intermetallic Pd4NiAu [P4/mmm, No. 123] / EAM (force field) / softest optical mode frequency at q = 0 (negative if unstable) 58.76 cm^-1
ordered Cs0.5Rb0.5Br [P4/mmm, No. 123] / DFT (r2SCAN) / softest optical mode frequency at q = 0 (negative if unstable) 46.03 cm^-1 / κl,avg (300 K) 0.738 W m⁻¹ K⁻¹ / κph(300 K) perpendicular to the c axis 0.760 W m⁻¹ K⁻¹ / lattice thermal conductivity parallel to c (300 K) 0.694 W m⁻¹ K⁻¹ / isotopically pure lattice thermal conductivity κ_pure at 300 K, averaged over x, y and z 0.739 W m⁻¹ K⁻¹
Ba2ZnWO6 [I4/mmm], on the lattice of Sr2ZnWO6 / DFT (r2SCAN) / softest optical mode frequency at q = 0 (negative if unstable) 132.7 cm^-1 / mean electronic dielectric constant ε∞ 4.635 / direction-averaged n(0) 2.153 / extraordinary minus ordinary refractive index -0.002
barium aluminum nitride Ba3AlN3 [P6_3/m, No. 176] / DFT (PBEsol) / softest optical mode frequency at q = 0 (negative if unstable) 61.12 cm^-1 / κl,avg (300 K) 2.397 W m⁻¹ K⁻¹ / κph(300 K) perpendicular to the c axis 1.803 W m⁻¹ K⁻¹ / lattice thermal conductivity parallel to c (300 K) 3.585 W m⁻¹ K⁻¹ / isotopically pure lattice thermal conductivity κ_pure at 300 K, averaged over x, y and z 2.401 W m⁻¹ K⁻¹
titanium sulfide TiS2 [P6_3mc, No. 186], (0001) plane strained biaxially by +2.4% / rVV10 / softest optical mode frequency at q = 0 (negative if unstable) 22.73 cm^-1
B3 N2 P1 [Imm2, No. 44], (100) plane strained biaxially by +1.2% / MACE-MPA-0 (machine-learned potential) / softest optical mode frequency at q = 0 (negative if unstable) 282.3 cm^-1
ordered CsK1.5Na0.5H2Br [Amm2, No. 38] / r²SCAN+D4 / softest optical mode frequency at q = 0 (negative if unstable) 35.37 cm^-1 / mean electronic dielectric constant ε∞ 2.409 / direction-averaged n(0) 1.552
LaFe2Ge2 [I4/mmm] / DFT (PBEsol) / softest optical mode frequency at q = 0 (negative if unstable) 117.3 cm^-1
intermetallic MnGa [Cmcm, No. 63] / hybrid DFT (HSE06) / softest optical mode frequency at q = 0 (negative if unstable) 72.84 cm^-1
Ti2Se [P63/mmc], on the lattice of Hf2Se / CHGNet 0.3.0 (machine-learned potential) / softest optical mode frequency at q = 0 (negative if unstable) 23.65 cm^-1
intermetallic RuNi4 [R-3m, No. 166] / DFT (r2SCAN) / softest optical mode frequency at q = 0 (negative if unstable) 86.36 cm^-1
NbNi4Ga [C2/m] / SevenNet-0 (machine-learned potential) / softest optical mode frequency at q = 0 (negative if unstable) 102.1 cm^-1
ordered Ga0.25Al0.75Sb0.25As0.75 [R3m, No. 160] / DFT (LDA) / softest optical mode frequency at q = 0 (negative if unstable) 45.34 cm^-1
ordered Ba1.5Sr0.5SiS4 [C2, No. 5] / PET-OMat-S (machine-learned potential) / softest optical mode frequency at q = 0 (negative if unstable) 43.20 cm^-1
intermetallic W2IrRh [Cmmm, No. 65] / DFT (PBEsol) / softest optical mode frequency at q = 0 (negative if unstable) 82.90 cm^-1 / EPC constant λ 0.337 / mean free path le of conduction electrons at 300 K 12.92 nm
CsZn4P2As [P4/mmm], on the lattice of CsCd4P2As / DFT (r2SCAN) / softest optical mode frequency at q = 0 (negative if unstable) 15.05 cm^-1
AgMn2InTe4 [I-42m], -1.5% biaxial strain in the (001) plane / DFT (r2SCAN) / softest optical mode frequency at q = 0 (negative if unstable) 36.82 cm^-1
chalcopyrite CuGaS2, ε_[110] = -2%, uniaxial / DFT (r2SCAN) / softest optical mode frequency at q = 0 (negative if unstable) 83.67 cm^-1
lithium tantalum bismuth oxide Li2TaBiO6 [R3, No. 146], (0001) biaxial strain, ε∥ = +1.5%, ε⊥ = 0 / DFT (r2SCAN) / softest optical mode frequency at q = 0 (negative if unstable) 150.2 cm^-1 / mean electronic dielectric constant ε∞ 5.397 / direction-averaged n(0) 2.323 / extraordinary minus ordinary refractive index 0.077
thortveitite-type Lu2Si2O7, at p = 8 GPa / DFT (r2SCAN) / softest optical mode frequency at q = 0 (negative if unstable) 88.71 cm^-1 / mean electronic dielectric constant ε∞ 3.134 / direction-averaged n(0) 1.770 [measured: Lu2Si2O7 (C2/m): refractive index = 1.74 (Ce-doped)]
ordered Ta0.5Nb0.5As0.5P0.5 [Pc, No. 7], (010) plane strained biaxially by +1.5% / DFT (r2SCAN) / softest optical mode frequency at q = 0 (negative if unstable) 116.5 cm^-1
potassium zirconium fluoride KZrF5 [Immm, No. 71] / DFT (LDA) / softest optical mode frequency at q = 0 (negative if unstable) -48.48 cm^-1
zirconium platinum selenide Zr3PtSe8 [P-3m1, No. 164], at p = 6 GPa / GFN1-xTB (tight binding) (remark: doubtful: it relaxed to a cell whose proportions differ from the given one's by over 8%) / softest optical mode frequency at q = 0 (negative if unstable) 14.35 cm^-1
BaZrSb2O8 [P-3m1] / DFT (r2SCAN) / softest optical mode frequency at q = 0 (negative if unstable) -64.27 cm^-1